Calculated properties

| Crystal | Symmetry | Functional | Remark | top zone-centre optical mode [cm⁻¹] |
|---|---|---|---|---|
| InGaAlSb3 | No. 156 | PBEsol | without LO-TO splitting | 313 |
| ordered Mg0.25Zn0.75O | No. 8 | PBEsol | without LO-TO splitting | 544 |